Calculated properties

Calculations on the reaction Nb-O + CH3OH → Nb-OCH3 + H-O of one molecule with one Nb-O bond in amorphous Nb2O5 (at one 1.8 Å bond picked for a low product, with the attacked Nb bonded to 5 O, and the leaving O to 2 Nb at an angle of 142° to the bond, before the molecule comes) with r2SCAN+rVV10 (remark: a learned potential made the glass) yield a Bader charge on the attacked Nb atom of 2.84 e and an AIM charge on the departing oxygen atom of -1.09 e.
Calculations on fluorine-doped rutile GeO₂ (P42/mnm), 2.08% O-site substitution, 1.5×10²¹ cm⁻³ (neutral dopants on a regular lattice, r2SCAN cell of the dopant-free crystal, SOC off) with TASK on r2SCAN geometries (remark: not checked against measurements) yield an EF − E_CBM of 1.189 eV.
With LAK ΔSCF on r2SCAN geometries, we obtain for an O atom (of a hydroxyl; neighbours Ga at 1.81 Å (which has 4 O), Ga at 2.06 Å (4 O); H at 0.981 Å; 0.98 Å from the defect) at interstitial H (charge -1; as a hydroxyl; nearest metals Ga at 2.4 Å, Ga at 2.5 Å, Ga at 2.7 Å, Ga at 2.8 Å and In at 3.2 Å) in a-InGaO (In:Ga = 1:2) (remark: a learned potential made the glass; it may ionize in a larger cell; metals trap two of the electrons, and in HSE06 such forms are almost never as stable as charge +1; without the cell's charged background, about 0.2 eV higher per unit of positive charge) an O 1s BE shift vs. mean O BE of the defect-free film of 0.64 eV.
With HSE06-D3(BJ)//r2SCAN+rVV10 with a ωB97M-V cluster correction, we obtain for the reaction SiH3Cl(g) → SiH2Cl* + H* (dissociative adsorption) at the two atoms of one dimer (bare Ge and bare Ge) on Ge(001)-(2×1) with all other surface sites capped by Cl (in-plane supercell area 2.56 nm²) (remark: not checked against measurements) an adsorption energy of the reactant before it reacts (negative values mean binding) of -0.63 eV and a reaction energy relative to the separated reactants of -1.84 eV.
With r2SCAN+rVV10, we obtain for a wurtzite Al₀.₆₇Sc₀.₃₃N(0001) thin-film capacitor with its top and bottom Mo(110) electrodes shorted together (8 cation planes thick, ordered alloy with zigzag chains of the rarer cation, bcc Mo strained to fit the film, abrupt single-domain model, with Sc in place of all the outermost cations at its top interface, polarized toward the top interface, at the interface that the polarization points away from) (remark: not checked against measurements) a N_contacts/A for N(film)–Mo(electrode) of 20.5 per nm², a min. contact length (film N to electrode Mo) of 2.06 Å, an average N–Mo contact length (N in the film, Mo in the electrode) of 2.34 Å, a N_contacts/A for Al(film)–Mo(electrode) of 13.3 per nm², a min. contact length (film Al to electrode Mo) of 2.67 Å and an average Al–Mo contact length (Al in the film, Mo in the electrode) of 2.92 Å.
Calculations on an O atom (bonded to 4 Zn; 3.30 Å from the defect) at interstitial H (charge -1; as H on metal; nearest metals Ga at 1.6 Å, Ga at 2.5 Å, Zn at 2.7 Å, Ga at 2.8 Å and Zn at 3.0 Å) in a-GaZnO (Ga:Zn = 1:1) with r2SCAN (remark: not checked against measurements; a learned potential made the glass; usually not the lowest form at this charge; includes a lasting rearrangement of the glass; without the cell's charged background, about 0.2 eV higher per unit of positive charge; with the core hole its sign may differ) yield an O 1s binding energy shift in the initial-state approximation, relative to the O mean in the pristine film of -0.16 eV and an O 1s binding energy shift in the initial-state approximation, relative to the same atom without the defect of 0.01 eV.
Calculations on the reaction O-InEt2* + H2O → O-InEt(OH)* + C2H6 (co-reactant's ligand exchange; following O-H* + InEt3 → O-InEt2* + C2H6; the grafted In is bonded to one O and one OH of the surface) on α-cristobalite SiO2(101) with 4.9 single silanols per nm² (1.63 nm² cell) with transition-state theory on HSE06-D3(BJ)//r2SCAN+rVV10 with a ωB97M-V cluster correction (remark: r2SCAN+rVV10 missed its lab check on barriers) yield a decadic logarithm of the rate of passage over the barrier (s⁻¹ per empty site) starting from gas at 1 Torr and 100 °C of -4.5, a decadic logarithm of the rate of passage over the barrier (s⁻¹ per empty site) starting from gas at 1 Torr and 200 °C of -3.1, a decadic logarithm of the rate of passage over the barrier (s⁻¹ per empty site) starting from gas at 1 Torr and 300 °C of -2.2, a decadic logarithm of the rate of passage over the barrier (s⁻¹ per empty site) starting from gas at 1 Torr and 400 °C of -1.6, a base-10 log of the elementary-step rate constant, in s⁻¹, from the adsorbed initial state at 100 °C of -3.6 and a base-10 log of the elementary-step rate constant, in s⁻¹, from the adsorbed initial state at 200 °C of -0.3.
With r2SCAN+rVV10, we obtain for the Clᵢ defect in orthorhombic diantimony triselenide a chlorine Bader net charge at a total defect charge of -1 of -0.66 e.
Calculations on the Au(Hf) defect in 1T-hafnium(IV) sulfide with G₀W₀@r2SCAN + r2SCAN+rVV10 relaxation energies (remark: spin-orbit coupling matters here, and is left out; a charge may not be stable; less sure for a partly filled d or f shell; not converged with the cell's size; not checked against measurements) yield a charge-state transition level (-1/0) referenced to the VBM of 0.75 eV.
Calculations on Br on O's site in β-Ga2O3 in C2/m (threefold (two octahedral Ga neighbors) O site, charge +1, no free-carrier scattering, averaged over directions) with PBEsol (partly with r2SCAN force constants) + T-matrix and Boltzmann transport (remark: the same calculation in r2SCAN missed its lab check on dopants that give free carriers; the defect's scattering is probably a little low) yield a number density of defects degrading the 300 K lattice thermal conductivity by 10% of 4.3e+19 per cm³ and a number density of defects degrading the 300 K lattice thermal conductivity by 50% of 7.8e+20 per cm³.
With PBEsol, we obtain for randomly placed Ru atoms on Ti sites in TiSi₂ (titanium disilicide) in No. 70 (2.9 defects per 100 lattice sites, i.e. 9% of the Ti sublattice) a typical spacing from one ruthenium atom to the closest other ruthenium atom of 4.37 Å, a typical interatomic distance from ruthenium to the closest titanium atom of 3.16 Å, a typical interatomic distance from ruthenium to the closest silicon atom of 2.50 Å, a typical spacing from one titanium atom to the closest other titanium atom of 3.15 Å, a typical interatomic distance from titanium to the closest silicon atom of 2.52 Å and a typical spacing from one silicon atom to the closest other silicon atom of 2.50 Å.
With ωB97M-V//r2SCAN+rVV10, we obtain for the etch reaction SnF4(s) + H2O(g) → SnF3(OH)(g) + HF(g) of periodic bulk crystal of SnF₄ in I4/mmm (remark: only r2SCAN+rVV10 has a lab check's verdict) an energy of the overall reaction per atom removed of 2.16 eV.
With r2SCAN+rVV10, we obtain for the reaction Zn-O + H2 → Zn-H + H-O of one molecule with one Zn-O bond in amorphous InGaZnO₄ network (single representative site, bond length 1.99 Å, nearest neighbors 4 O for the attacked Zn and 3 Zn and 1 In for the leaving O, whose other bonds lie at 107°, 108° and 126° to the breaking bond) (remark: a learned potential made the glass) a calculated band gap at Γ of the host cell before the molecule is added of 1.32 eV and a calculated supercell band gap at Γ with the unreacted molecule nearby of 1.40 eV.
Calculations on an N atom (in C4H12HfN2; bonded to 2 C and Hf, and to Zr of the surface) of the adsorbed product of the step O-H* + O-Hf(NMe2)3* → (O)2Hf(NMe2)2* + HNMe2 (earlier: Hf(NMe2)4 binds at O-H and loses NMe2 as HNMe2) on hydroxylated monoclinic ZrO2(-111), with 4.5 bridging OH per nm² (coverage 0.75 per nm²) with PBEsol ΔSCF on r2SCAN+rVV10 geometries (remark: its lab check passed, but had no case like this; the product may have lower forms) yield an EB(N 1s) (adsorbate-free surface E_vac = 0, calibrated to one experimental line) of 402.78 eV.
Calculations on the Sb(N) defect in AlN (aluminium nitride) (net magnetization 3 μB (q = +3), 2 μB (q = +2)) with HISS (remark: the spin is unsure; such values missed their lab check) yield an energy released on relaxing charge state +3 from the equilibrium geometry of charge state +2 to its own of 0.70 eV, a mean number of phonons emitted (Huang–Rhys factor) on relaxing in charge state +3 from the charge +2 geometry of 14, an effective phonon energy ħΩ in charge state +3, along the +3/+2 configuration coordinate of 41 meV, an energy released on relaxing charge state +2 from the equilibrium geometry of charge state +3 to its own of 0.76 eV, a mean number of phonons emitted (Huang–Rhys factor) on relaxing in charge state +2 from the charge +3 geometry of 15 and an effective phonon energy ħΩ in charge state +2, along the +3/+2 configuration coordinate of 44 meV.
With r2SCAN ΔSCF on r2SCAN+rVV10 geometries, we obtain for an F atom (bonded to C, and to Hf of the surface; F-C 1.43 Å, F-surface Hf 2.43 Å) of intact adsorbed hexafluorobutadiene on bare monoclinic HfO2(001) (coverage 0.95 per nm²) (remark: its lab check passed, but had no case like this; the surface is metastable, as it has a lower form; at best metastable, as a reacted form is lower; a bond of the surface opens) an EB(F 1s) (adsorbate-free surface E_vac = 0, calibrated to one experimental line) of 692.91 eV.
With r2SCAN+rVV10, we obtain for polar Pca2₁ ZrO₂ with cation-site fractions of 6.25% Ca and 12.5% Ta (unstressed, one Zr₂₆Ta₄Ca₂O₆₄ SQS, uniform polarization inversion, SA-type oxygen displacement across the cation planes, Pbcm structure on the path) a mean anion shift relative to the cation sublattice of 0.720 Å and an effective charge per anion over the polarisation reversal path of -2.02 e.
Calculations on acid hydrolysis of the In–N bond in the InN cluster model In(OH)₂(H₂O)-NHIn(OH)₂(H₂O) by aqueous H₃O⁺ (1 M etchant, +3 explicit H2O, hydrolytic cleavage) with r2SCAN-D4/SMD//B3LYP-D4 (remark: this method missed its lab check; the change with temperature is unreliable; the metal has fewer neighbors than in many solids, so may react far more easily than its film; the metal may hold too few waters; ωB97M-V's barriers on metals are below measured ones; forms with a further bridge, which can be much lower, were left out) yield a lg(k/s⁻¹) per bond from Eyring theory at 80 °C and c(etchant) = 1 mol/L of 1.8 and a lg(k/s⁻¹) per bond from Eyring theory at 160 °C and c(etchant) = 1 mol/L of 4.0.
Calculations on the Ir(C₂H₄)₂(acac)/purge/SiH₄/purge cycle for thermal ALD of Ir on Ir(100) (doses: 10 Pa for 2 s then 100 Pa for 10 s, with 5 s purges, acac: acetylacetonate) with a mean-field microkinetic model on RPBE//rev-vdW-DF2 (worse than guessing on published processes) (remark: this model missed its lab check; the precursor already loosens a ligand as it lands; the model has no sink for the precursor's carbon, so any that stays limits growth; no growth of Ir, with solid Si favoured; that may be false, as this functional puts deposition too far uphill) yield a net Ir loading per cycle at T = 100 °C of 0.00 atoms/nm², a net Ir loading per cycle at T = 200 °C of 0.00 atoms/nm², a net Ir loading per cycle at T = 300 °C of 0.00 atoms/nm² and a net Ir loading per cycle at T = 400 °C of 0.00 atoms/nm².
With rev-vdW-DF2, we obtain for Me-amd adsorbed on Co(0001) (Me-amd: N,N'-dimethylacetamidinate) a shortest N-Co distance (adsorbate N, surface Co) of 1.95 Å, a maximum C–N bond distance in the adsorbate of 1.47 Å and an intra-adsorbate C–C bond length of 1.50 Å.
With DD-PBE0 on HSE06 geometries, we obtain for P(Si)-V(C) in β-carborundum (3C polytype, charge +2, spin 1/2, about C3v symmetry, nucleus: C with 1 P at 1.82 Å and 3 Si at 1.91 Å, 1.82 Å from the atom with the most spin, mean of 3 alike) a ¹³C isotropic hyperfine parameter a_iso of 15.4 MHz, an anisotropic ¹³C HFC A_aniso (A∥ = A_iso + 2A_aniso) of 5.58 MHz and a net unpaired spin inside the atomic Voronoi polyhedron of 0.051 electrons.
With r2SCAN, we obtain for Cd migration by the vacancy mechanism in CoSi2 in Fm-3m (on Si's site, paired with a vacancy of Si) (remark: not checked against measurements; a structure wasn't relaxed in its final electronic state; the host rearranges differently round the pair and the lone vacancy) an Eb(solute–vacancy), with Eb > 0 for attraction of 1.00 eV.
Calculations on Y on Zr's site next to a vacancy of O in HfZrO4 in Pc (on the O site with 1 Hf + 2 Zr neighbours at a mean 2.11 Å, net spin 0 μB at charge -1 and 1 μB at charge -2, in a metastable form at charge -1) with HSE06 (remark: one charge is never the lowest (negative U); the pair isn't bound at some charges; such energies were too low in their lab check) yield a vertical absorption energy for exciting an electron from the defect at charge -2 to the conduction band of 1.19 eV.
Calculations on the surface reaction CCC_ads → C2_ads + C_ads at the Al/Co-terminated (110) surface of CoAl with rev-vdW-DF2 (remark: not checked against measurements; the program warned about an electronic state) yield a ΔE_rxn (species adsorbed separately) of -0.07 eV.